{"compound": "Sr2CrNpO6", "space_group": "P-1", "method": "r2SCAN+U", "energy above hull (E_hull) [meV per atom]": 14, "crystallographic density D_x [g/cc]": 6.92}